Calculated properties

Ni2Al3 in P-3m1, trigonal, chlorine in an interstitial position (Cl_i), other low-energy geometry: Cl_Ni with the ejected host Ni off-lattice, Cl–Al coordination number 4, Cl offset 0.69 Å from the nearest ideal Ni site
functional: RPBE on rescaled r2SCAN geometries
remark: not checked against measurements; the lowest interstitial has a host atom off its site, which may take a high barrier to reach
energy relative to r2SCAN's most stable site (Cl next to 4 Al, host Ni displaced off the lattice sites), without zero-point energy: 0.03 eV